HgTlInSnBr4 (Cm) by PET-MAD-S 1.6 (machine-learned potential) => enthalpy of formation -0.83 eV atom⁻¹